First-principles data

gas-phase reaction GeCl3(Me-amd) → GeCl3 + Me-amd, Me-amd: N,N'-dimethylacetamidinato / PBE0-D3(BJ) / shortest Ge-N distance to the leaving ligand in the reactant: 1.898 Å / longest Ge-N distance to the leaving ligand in the reactant: 2.088 Å / total Wiberg-Mayer bond order to the leaving ligand: 1.06 / Bader charge on the leaving ligand in the reactant: -0.40 e / electronic dissociation energy to unrelaxed fragments: 390 kJ/mol
gas-phase reaction Ge(iPr-amd)2 → Ge(iPr-amd) + iPr-amd, iPr-amd: N,N'-diisopropylacetamidinato / PBE0-D3(BJ) / shortest Ge-N distance to the leaving ligand in the reactant: 1.996 Å / longest Ge-N distance to the leaving ligand in the reactant: 2.278 Å / total Wiberg-Mayer bond order to the leaving ligand: 1.03 / Bader charge on the leaving ligand in the reactant: -0.59 e / electronic dissociation energy to unrelaxed fragments: 359 kJ/mol